DFT results

crystal & space group & expt. & functional & result \\
\hline
Bi$_3$Cr$_3$O$_{11}$ & Pn$\bar{3}$ & - & r2SCAN+U & density 8.27 g/cm³; energy above competing phases 74 meV/atom; states at Fermi level 0.25 per eV per atom \\
Fe$_2$O$_3$(OH) & P1 & - & r2SCAN+U & density 3.78 g/cm³; energy above competing phases 137 meV/atom; states at Fermi level 0.17 per eV per atom \\
Ag$_7$O$_4$ & R$\bar{3}$m & - & DFT-r2SCAN & density 6.73 g/cm³; energy above competing phases 89 meV/atom; cohesive energy 2.92 eV/atom; states at Fermi level 0.58 per eV per atom \\
Hg$_3$Te$_2$At$_2$ & I2$_1$3 & - & r2SCAN+rVV10 & density 8.18 g/cm³; energy above competing phases -34 meV/atom \\
LiBF4 & C2221 & LiBF4 (orthorhombic): density = 1.967 g/cm³ & DFT-r2SCAN & density 2.01 g/cm³; energy above competing phases 6 meV/atom; cohesive energy 5.05 eV/atom \\
NaCl-type BaTe & - & density = 5.13 g/cm³ (298 K) & DFT-r2SCAN & density 4.99 g/cm³ \\
LiBeN & P63/mmc & - & r2SCAN+rVV10 & density 2.17 g/cm³; cohesive energy 4.42 eV/atom \\
CsBCl4 & Pnma & - & r2SCAN+rVV10 & density 2.84 g/cm³; energy above competing phases -91 meV/atom; cohesive energy 3.71 eV/atom \\
RbK4IO6 & Cm & - & DFT-r2SCAN & density 3.62 g/cm³; energy above competing phases 8 meV/atom; cohesive energy 3.22 eV/atom \\
Dy$_3$Mg$_2$MoS$_8$ & P$\bar{4}$3m & - & DFT-r2SCAN & density 4.59 g/cm³ \\
Zn(OH)2 & Cmc21 & Zn(OH)2 (P212121): density = 3.05 g/cm³ (288 to 298 K) & r2SCAN+rVV10 & density 4.08 g/cm³; energy above competing phases 29 meV/atom; cohesive energy 3.69 eV/atom \\
SeOBrCl & P$\bar{1}$ & - & r2SCAN+D4 & density 3.29 g/cm³; energy above competing phases 27 meV/atom \\
NaBC5 & Imm2 & - & DFT-r2SCAN & density 2.04 g/cm³; energy above competing phases -65 meV/atom; cohesive energy 6.59 eV/atom; states at Fermi level 0.00 per eV per atom \\
LiErS$_2$ & R$\bar{3}$m & - & rev-vdW-DF2 & density 5.05 g/cm³; energy above competing phases -56 meV/atom \\
Sc$_2$ZnGa & P4/mmm & - & DFT-r2SCAN & density 5.05 g/cm³; energy above competing phases 14 meV/atom; cohesive energy 3.64 eV/atom; states at Fermi level 0.62 per eV per atom \\
SrCoSiO$_5$ & P$\bar{1}$ & - & r2SCAN+U & density 4.61 g/cm³; energy above competing phases 118 meV/atom \\